{"compound": "CuNi₆Zr₂", "space_group": "C2/m", "method": "r²SCAN", "mean atoms-in-molecules (AIM) basin volume for Zr [Å3]": 13.1, "mean atoms-in-molecules (AIM) basin volume for Ni [Å3]": 12.8, "mean atoms-in-molecules (AIM) basin volume for Cu [Å3]": 11.9}